Computed values

Task: estimate the r2SCAN + T-matrix and Boltzmann transport result for P incorporated on the Ge sublattice (P_{Ge}) in rutile germania (charge +1, no free-carrier scattering, 1e20 defects/cm³, averaged over directions) (remark: this method missed its lab check on dopants that give free carriers; the defect's scattering is probably a little low).
Answer: phonon heat conductivity at a temperature of 200 K 78.1 W/m-K, phonon heat conductivity at a temperature of 400 K 33.7 W/m-K and phonon heat conductivity at a temperature of 600 K 21.6 W/m-K

Task: estimate the r2SCAN with a full core hole result for an O atom (neighbours Ga at 1.88 Å (which has 4 O), In at 2.09 Å (5 O), In at 2.18 Å (6 O)) in amorphous indium gallium zinc oxide with an atomic ratio of In:Ga:Zn = 2:2:1 (defect-free, quenched sample 1, 1 eV broadening, energy scale calibrated to ZnO's measured peak) (remark: such values missed their lab check; a learned potential made the glass).
Answer: oxygen K-edge photoabsorption onset (defined by σ reaching 0.25 Mb) 531.79 eV, E_centroid (O K-edge XAS, 528–548 eV) 538.25 eV, oxygen K-edge absorption peak energy (1st of 2 peaks) 533.3 eV and position of the 2nd of 2 oxygen K-edge absorption peaks 536.6 eV

Q: What does HSE06 + a hydrogenic model with r2SCAN's band mass give for Ta incorporated on the Si sublattice (Ta_{Si}) in 3C-silicon carbide (remark: spin-orbit coupling matters here, and is left out; less sure for a partly filled d or f shell)?
A: The (1+/0) level relative to the valence band maximum is 2.19 eV and the donor ionization energy (1+/0) is 0.04 eV.

Task: estimate the DFT-PBEsol result for Ag at the Σ9 symmetric tilt GB in bcc Mo with boundary plane (221) and tilt axis [1-10] (1.12 solute atoms per nm²) (remark: the same calculation in r2SCAN missed its lab check).
Answer: solute segregation energy from its most stable site in bulk Mo to the most favourable segregation site (negative for exothermic segregation) -1.06 eV